a mean-field microkinetic model on r²SCAN+rVV10//rev-vdW-DF2 (worse than guessing on published processes) run on thermal ALD of Ru on Ru(0001) from [RuCl2(CO)3]2, then Si2H6, doses: 10 Pa for 2 s then 100 Pa for 10 s, with 5 s purges (remark: this model missed its lab check; the model has no sink for the precursor's carbon, so any that stays limits growth; no sign that the precursor is stable; some by-products' volatility is assumed; the window has gaps; near this end, the outcome rests on a by-product's vapour pressure, which is very unsure) finished: high-temperature end of the ALD window for a scan from 50 to 400 °C = 400 °C
a mean-field microkinetic model on RPBE//rev-vdW-DF2 (worse than guessing on published processes) run on thermal ALD of Mo on Mo(110) from MoH2Cp2, then O3, doses: 10 Pa for 2 s then 100 Pa for 10 s, with 5 s purges (remark: this model missed its lab check; the model has no sink for the precursor's carbon, so any that stays limits growth; no sign that the precursor is stable; saturation is unsure, as dense layers rebuild the surface) finished: high-temperature end of the ALD window for a scan from 50 to 400 °C = 400 °C
a mean-field microkinetic model on rev-vdW-DF2 (worse than guessing on published processes) run on Ir growth on Ir(111) by thermal ALD, half-cycle A: Ir(CH₂CHCH₂)₃, half-cycle B: O₂, doses: 10 Pa for 2 s then 100 Pa for 10 s, with 5 s purges (remark: this model missed its lab check; the precursor already loosens a ligand as it lands; the model has no sink for the precursor's carbon, so any that stays limits growth; no sign that the precursor is stable; rests on which adsorbates are assumed to crowd each other; the precursor may go on decomposing, so the real window may end far lower; the film may be impure; near this end, the outcome rests on a by-product's vapour pressure, which is very unsure) finished: high-temperature end of the ALD window for a scan from 50 to 400 °C = 350 °C
a mean-field microkinetic model on rev-vdW-DF2 (worse than guessing on published processes) run on Rh(C₂H₄)₂(acac)/O₂/H₂ ABC-type thermal ALD process for Rh on Rh(211), doses: 10 Pa for 2 s then 100 Pa for 10 s then 100 Pa for 10 s, with 5 s purges, acac: acetylacetonate (remark: this model missed its lab check; every site acts as a step edge in the model; the model has no sink for the precursor's carbon, so any that stays limits growth; no sign that the precursor is stable; saturation is unsure, as dense layers rebuild the surface; the precursor may go on decomposing, so the real window may end far lower; the film may be impure) finished: high-temperature end of the ALD window for a scan from 50 to 400 °C = 400 °C